DFT results

PaPuGa6 (space group P-6m2)
functional: r²SCAN
ΔH_f: -0.44 eV per atom

Cs2PbBr3F (space group Immm)
functional: r²SCAN+rVV10
number of electrons in occupied 5p states per Cs atom: 6.0
cesium 5p band centre (filled states only, valence band top at zero): -7.84 eV
number of electrons in occupied 6s states per Pb atom: 1.9
lead 6s band centre (filled states only, valence band top at zero): -6.32 eV
number of electrons in occupied 6p states per Pb atom: 1.0
lead 6p band centre (filled states only, valence band top at zero): -3.39 eV

C22H18Cr2HgO10 (space group P-1)
functional: r²SCAN+rVV10
computed direct gap E_g^dir: 2.69 eV
bandgap calculated with spin–orbit coupling (SOC): 2.70 eV

TiV4Mn (space group C2/m)
functional: r²SCAN
magnitude of C_Q(Mn): 3.92 MHz
Mn NQR frequency ν_NQR (highest line): 1.17 MHz

AgZnAl2 (space group P4mm)
functional: r²SCAN
real dielectric function ε_1(633 nm): -23
imaginary permittivity ε″ at 633 nm: 30

CuAu14Al (space group Amm2)
functional: r²SCAN
electronic density of states at the Fermi level N(E_F): 0.29 per eV per atom

YPt3Zn2 (space group P6_3/mmc)
functional: r²SCAN
C_abs/V of a small sphere in water (400–700 nm): 22 μm²/μm³
C_abs/V of a small sphere in water (700–1350 nm): 4.8 μm²/μm³

ordered PtSb0.75As0.25 (space group P-6m2)
functional: r²SCAN
number of electrons in occupied 5d states per Pt atom: 9.0
mean energy of the filled platinum 5d states measured from the Fermi level: -3.93 eV
number of electrons in occupied 5s states per Sb atom: 1.7
mean energy of the filled antimony 5s states measured from the Fermi level: -9.95 eV
number of electrons in occupied 5p states per Sb atom: 3.2
mean energy of the filled antimony 5p states measured from the Fermi level: -4.40 eV

TaNbRu (space group P3m1)
functional: r²SCAN
(ρλ)_max (worst transport axis): 15.0 ×10⁻¹⁶ Ω m²

C8H8Cl4N4Zn (space group Cmcm)
functional: r²SCAN with spin–orbit coupling
VB spin splitting: 0.00 meV
k-linear spin-splitting coefficient of the valence band: 0.00 eV Å
spin splitting of the conduction band: 0.00 meV
spin-splitting strength α in the conduction band: 0.00 eV Å

La3Rh7B2 (space group I4/mmm)
functional: r²SCAN
magnetic moment per atom: 0.03 μB per atom

Ca5P9 (space group Fdd2)
functional: r²SCAN
mean Ca Bader volume: 14.1 Å³
mean P Bader volume: 26.1 Å³

Na2ZnPt2O6 (space group C2/m)
functional: r²SCAN
formation energy relative to the convex hull: 0.0 meV atom⁻¹
atomisation energy per atom: 4.14 eV per atom
crystallographic density D_x: 7.52 g/cc
formation energy with SOC: -1.246 eV per atom

Ag5AsSe4 (space group P1)
functional: r²SCAN+rVV10
selenium 4p band centre (filled states only, valence band top at zero): -3.13 eV

BiIrO4 (space group C2/c)
functional: HSE06
computed direct gap E_g^dir: 0.42 eV

Mg2Rh3Al (space group Cmmm)
functional: r²SCAN
imaginary part of the interband dielectric function at 3 eV: 9.8
imaginary part of the interband dielectric function at 5 eV: 5.4

Ba3Ga3N5 (space group C2/c)
functional: r²SCAN
computed band gap E_g: 1.93 eV

Sc3IrGe2 (space group Pnma)
functional: r²SCAN
(ρλ)_max (worst transport axis): 69.9 ×10⁻¹⁶ Ω m²

CoAsTe (space group Pmn2_1)
functional: r²SCAN
number of electrons in occupied 3d states per Co atom: 7.9
mean energy of the filled cobalt 3d states measured from the Fermi level: -2.20 eV
number of electrons in occupied 4s states per As atom: 1.8
mean energy of the filled arsenic 4s states measured from the Fermi level: -11.29 eV
number of electrons in occupied 4p states per As atom: 3.5
mean energy of the filled arsenic 4p states measured from the Fermi level: -3.73 eV

C21H15BrN2S (space group P-1)
functional: r²SCAN+rVV10
number of electrons in occupied 2p states per C atom: 2.8
carbon 2p band centre (filled states only, valence band top at zero): -5.49 eV
number of electrons in occupied 1s states per H atom: 0.7
hydrogen 1s band centre (filled states only, valence band top at zero): -6.58 eV
number of electrons in occupied 2p states per N atom: 3.4
nitrogen 2p band centre (filled states only, valence band top at zero): -5.18 eV

CoFe3Sb2(PO4)6 (space group R3)
functional: r²SCAN+U
modulus of rigidity (G): 29.7 GPa
E: 75.7 GPa
negative ratio of transverse to axial strain: 0.27
crystallographic density D_x: 3.66 g/cc
bulk modulus −V(∂P/∂V): 54.5 GPa
A_U: 3.1

YMoN3 (space group P2_1/m)
functional: r²SCAN
splitting of the top two valence bands: 0.29 eV

YbCuGa3 (space group C2/m)
functional: r²SCAN
mean Bader effective charge Q_B of Yb: 1.43 e
mean Bader effective charge Q_B of Cu: -0.63 e
mean Bader effective charge Q_B of Ga: -0.27 e

RhVSe4 (space group Cm)
functional: r²SCAN+rVV10
imaginary part of the interband dielectric function at 3 eV: 15
imaginary part of the interband dielectric function at 5 eV: 6.8

K3Mg2VF9 (space group P-3m1)
functional: r²SCAN+U
m_e*: 0.53 mₑ

MnAsO4 (space group Cc)
functional: r²SCAN+U
conduction-band effective mass at 3° from the a axis: 0.75 mₑ
electron effective mass m_e* at 3° from the (001) normal: 15 mₑ
electron effective mass along b: 16 mₑ

C8H11ClOPtS (space group P-1)
functional: r²SCAN+rVV10
shortest H–C bond length: 1.08 Å
NN C–C separation: 1.39 Å
shortest O–S bond length: 1.47 Å
shortest Pt–C bond length: 1.99 Å
shortest Pt–Cl bond length: 2.38 Å

Y2Zn7In (space group P-4m2)
functional: r²SCAN
number of electrons in occupied 4d states per Y atom: 2.6
mean energy of the filled yttrium 4d states measured from the Fermi level: -1.87 eV
number of electrons in occupied 3d states per Zn atom: 10
mean energy of the filled zinc 3d states measured from the Fermi level: -7.44 eV
number of electrons in occupied 5s states per In atom: 1.4
mean energy of the filled indium 5s states measured from the Fermi level: -6.09 eV

UNi5Si3 (space group Pnma)
functional: r²SCAN
atomic volume: 12.9 Å³/atom

Y12Co6Au (space group Im-3)
functional: r²SCAN with spin–orbit coupling
local orbital moment on Y for spin quantisation along the a axis: -0.003 Bohr magnetons
local orbital moment on Co for spin quantisation along the a axis: 0.042 Bohr magnetons
local orbital moment on Au for spin quantisation along the a axis: -0.004 Bohr magnetons

Ti3Mo2Rh (space group P4/mmm)
functional: r²SCAN
modulus of rigidity (G): 42.1 GPa
E: 118 GPa
negative ratio of transverse to axial strain: 0.40
crystallographic density D_x: 7.92 g/cc
bulk modulus −V(∂P/∂V): 191 GPa
A_U: 0.66

L12 NpGa3
functional: r²SCAN
electronic density of states at the Fermi level N(E_F): 0.49 per eV per atom